DFT results

| formula | symmetry | system | functional | result |
|---|---|---|---|---|
| Sr₂ZrRuO₆ | I4/m | biaxial ε_∥ = +2%, (001) plane | DFT (PBEsol) | magnetization M 0.20 μB/atom |
| W₂TeO₉ | Cmmm | uniaxially strained by -2.4% along [100] | HSE06@PBE | calculated energy gap 2.32 eV |